Simulation summary

With r²SCAN+rVV10 on rev-vdW-DF2 geometries, we obtain for an ordered monolayer of the amine C4H11N (R-NH2 → RNH2*, R = butyl) on bare α-Al2O3(1-102) (2.74 molecules per nm², 2 per cell) (remark: this kind of calculation missed its lab check; such changes were mostly too negative) a ΔWF upon coating (vacuum-level offset, band bending not included) of -1.88 eV.

Calculations on an ordered monolayer of the phosphonic acid C11H26NO3P (R-PO(OH)2 → RPO3H* + H*, R = 11-aminoundecyl, H* on a surface anion) on pristine m-HfO2(001) (3.79 molecules per nm², 1 per cell) with rev-vdW-DF2 (remark: this kind of calculation missed its lab check; such changes were mostly too negative; the surface may rebuild to a lower form) yield a ΔWF upon coating (vacuum-level offset, band bending not included) of -2.46 eV.

With optB88-vdW on rev-vdW-DF2 geometries, we obtain for an ordered monolayer of the alkyne C10H18 (R-C≡CH → RCC* + ½ H2, R = octyl) on bare Al(111) (4.15 molecules per nm², 2 per cell) (remark: this kind of calculation missed its lab check; such changes were mostly too negative; noisy by about 0.05 eV; a thicker slab binds a little more weakly) an overlayer-induced change in work function ΔW of -1.17 eV.

Calculations on an ordered monolayer of the carboxylic acid C12H25NO2 (R-COOH → RCOO* + H*, R = 11-aminoundecyl, H* on a surface anion) on clean GaN(10-10) (3.04 molecules per nm², 1 per cell) with rev-vdW-DF2 (remark: this kind of calculation missed its lab check; such changes were mostly too negative) yield a ΔWF upon coating (vacuum-level offset, band bending not included) of -1.47 eV.

With optB88-vdW on rev-vdW-DF2 geometries, we obtain for an ordered monolayer of the thiol C11H25NS (R-SH → RS* + ½ H2, R = 11-aminoundecyl) on clean platinum (111) surface (3.75 molecules per nm², 1 per cell) (remark: this kind of calculation missed its lab check; such changes were mostly too negative; noisy by about 0.05 eV) an overlayer-induced change in work function ΔW of -1.86 eV.

Calculations on an ordered monolayer of the carboxylic acid C13H26O2 (R-COOH → RCOO* + H*, R = dodecyl, H* on a surface anion) on bare tetragonal SrTiO3(001), TiO2-ended (4.95 molecules per nm², 3 per cell) with BEEF-vdW on rev-vdW-DF2 geometries (remark: this kind of calculation missed its lab check; such changes were mostly too negative) yield a ΔWF upon coating (vacuum-level offset, band bending not included) of -0.75 eV.

Calculations on an ordered monolayer of the phosphonic acid C18H39O3P (R-PO(OH)2 → RPO3H* + ½ H2, R = octadecyl) on bare WC(0001), ending in W (4.55 molecules per nm², 1 per cell) with r²SCAN+rVV10 on rev-vdW-DF2 geometries (remark: this kind of calculation missed its lab check; such changes were mostly too negative) yield an overlayer-induced change in work function ΔW of -3.05 eV.

With r²SCAN+rVV10 on rev-vdW-DF2 geometries, we obtain for an ordered monolayer of the phosphonic acid C18H39O3P (R-PO(OH)2 → RPO3H* + ½ H2, R = octadecyl) on clean NiAl(110) (4.33 molecules per nm², 1 per cell) (remark: this kind of calculation missed its lab check; such changes were mostly too negative) an overlayer-induced change in work function ΔW of -2.02 eV.

Calculations on an ordered monolayer of the sulfonic acid C4H10O3S (R-SO3H → RSO3* + ½ H2, R = butyl) on clean silver (111) surface (3.47 molecules per nm², 1 per cell) with optB88-vdW on rev-vdW-DF2 geometries (remark: this kind of calculation missed its lab check; such changes were mostly too negative; noisy by about 0.05 eV) yield an overlayer-induced change in work function ΔW of -0.76 eV.

With optB88-vdW on rev-vdW-DF2 geometries, we obtain for an ordered monolayer of the carboxylic acid C7HF5O2 (R-COOH → RCOO* + ½ H2, R = pentafluorophenyl) on clean tantalum (110) surface (4.35 molecules per nm², 2 per cell) (remark: this kind of calculation missed its lab check; such changes were mostly too negative; noisy by about 0.05 eV; a carboxylate has bent over, and binds through its carbon too) an overlayer-induced change in work function ΔW of 0.52 eV.

With rev-vdW-DF2, we obtain for an ordered monolayer of the thiol C6H5F9S (R-SH → RS* + H*, R = 1H,1H,2H,2H-perfluorohexyl, H* on a surface anion) on clean anatase TiO2(101) surface (3.45 molecules per nm², 2 per cell) (remark: this kind of calculation missed its lab check; such changes were mostly too negative; protons moved, so the layer isn't quite the equation's product) a ΔWF upon coating (vacuum-level offset, band bending not included) of -0.55 eV.

With rev-vdW-DF2, we obtain for an ordered monolayer of the thiol C11H25NS (R-SH → RS* + H*, R = 11-aminoundecyl, H* on a surface anion) on pristine m-ZrO2(-111) (2.25 molecules per nm², 1 per cell) (remark: this kind of calculation missed its lab check; such changes were mostly too negative) a ΔWF upon coating (vacuum-level offset, band bending not included) of -1.39 eV.

With BEEF-vdW on rev-vdW-DF2 geometries, we obtain for an ordered monolayer of the thiol C6H6S (R-SH → RS* + ½ H2, R = phenyl) on bare TiC(100) (4.29 molecules per nm², 2 per cell) (remark: this kind of calculation missed its lab check; such changes were mostly too negative) an overlayer-induced change in work function ΔW of -0.64 eV.

With r²SCAN+rVV10 on rev-vdW-DF2 geometries, we obtain for an ordered monolayer of the amine C4H11N (R-NH2 → RNH2*, R = butyl) on clean iridium (111) surface (3.93 molecules per nm², 1 per cell) (remark: this kind of calculation missed its lab check; such changes were mostly too negative) an overlayer-induced change in work function ΔW of -3.13 eV.

Calculations on an ordered monolayer of the amine C4H11N (R-NH2 → RNH2*, R = butyl) on bare Rh(111) (4.6 molecules per nm², 2 per cell) with r²SCAN+rVV10 on rev-vdW-DF2 geometries (remark: this kind of calculation missed its lab check; such changes were mostly too negative) yield an overlayer-induced change in work function ΔW of -3.16 eV.

Calculations on an ordered monolayer of the sulfonic acid C6H6O3S (R-SO3H → RSO3* + H*, R = phenyl, H* on a surface anion) on bare β-Ga2O3(010) (2.91 molecules per nm², 2 per cell) with BEEF-vdW on rev-vdW-DF2 geometries (remark: this kind of calculation missed its lab check; such changes were mostly too negative) yield a ΔWF upon coating (vacuum-level offset, band bending not included) of -0.79 eV.